Computed values

1. B2NP [R3m], (11-20) surface, 7.2 Å film: GGA-PBEsol specific surface energy 0.74 J/m2
2. gallium monoselenide, neutral Ga vacancy (V_Ga) in a sheet, 36-atom cell: GGA-PBE thickness excluding van der Waals radii 4.866 Å, average displacement of first-nearest-neighbor atoms away from the defect site -0.626 Å, maximum host-atom displacement Δr_max 1.202 Å
3. PbMgSeTe [R3m], neutral Te on the Mg site (Te_Mg), 28-atom cell, from the pure elements: r²SCAN+rVV10 ΔEf 3.44 eV
4. InGa4Sb5 [R3m], (11-20) surface, 8.8 Å film: GGA-PBEsol electron affinity 4.03 eV
5. In3AlP3Sb [R3m]: HSE computed energy gap between occupied and unoccupied states 0.195 eV
6. SiO2 [P6322], neutral O vacancy (site 2 of 2), 36-atom cell, Si-rich: PBE+D3(BJ) (remark: doubtful: it includes the strain energy of another functional's geometry) ΔEf 1.17 eV
7. Co4Ti3Al [Im-3m], Sn replacing Al (Sn_Al), 1 in 4: GGA-PBEsol substitution energy 1.14 eV
8. GeSiO4 [I-4], Al substituting for Si, 1 in 5: GGA-PBE cell spin magnetic moment 1 μ_B, largest on-site spin moment 0.128 μ_B
9. CeLaTe6 [Amm2]: PBE+D3(BJ) computed band gap 0.00 eV
10. RbMo3Te3 [P63/m], K substituting for Rb, 1 in 4: PET-OMat-S (machine-learned potential) substitution energy 0.07 eV
11. Sr2TiRuO6 [P4/mmm], H replacing O (H_O) (next to 2 Ru), 1 in 24: DFT-LDA DOS near EF (about ±0.4 eV) 0.433 states/eV per atom
12. In2Ga2SbP3 [R3m]: SevenNet-l3i5 (machine-learned potential) (remark: doubtful: the cell is unstable against strain in DFT) bulk elastic modulus 56 GPa
13. In3Sb3SeTe2S6 [Cm]: PBE+D3(BJ) V/N 25.2 Å^3/atom
14. ordered PtTe1.25S0.75, two-dimensional (2D) nanosheet: HSE06@PBE (remark: doubtful) electron affinity 3.97 eV
15. MoTe4Br, two-dimensional (2D) nanosheet: revTPSS electron affinity 4.00 eV
16. tetragonal scheelite bismuth vanadium tetraoxide, Cl replacing O (Cl_O), 12.5% Cl: PBE0 (remark: doubtful: differences from other cells or methods may come from unequal k-meshes, smearings or other settings) largest on-site spin moment 0.698 μ_B
17. ordered Si0.5Ge0.375Sn0.125 [P3m1]: GFN1-xTB (tight binding) DOS near EF (about ±0.4 eV) 0.137 states/eV per atom
18. rutile SnO2 [P42/mnm], (001) surface, 6.4 Å film: PET-OMat-S (machine-learned potential) specific surface energy 1.63 J/m2
19. (100) InTaO2S2 surface [Cmmm], 6.8 Å film: SevenNet-l3i5 (machine-learned potential) specific surface energy 0.53 J/m2
20. cubic dititanium carbide, neutral C vacancy (V_C), 24-atom cell, C-rich: GGA-PBEsol ΔEf 3.07 eV
21. ScAlN2 [Cm], Si substituting for Al (site 1 of 2), 1 in 9: r²SCAN substitution energy 1.21 eV
22. TaMoSe4 [Cm]: PBE+D3(BJ) formation energy -0.74 eV/atom
23. PtCoNi2Al4 [P4mm]: GGA-PBE V/N 12.7 Å^3/atom
24. (010) PdNiSi2 surface [Pmc2_1], 5.8 Å film: DFT-LDA (remark: doubtful: it includes the strain energy of another functional's geometry) specific surface energy 2.26 J/m2